Q: What does rev-vdW-DF2 give for an atomically thin sheet of orthorhombic BN [Fmm2, #42] (5 layers thick)?
A: The ionization potential (IP) is 5.86 eV.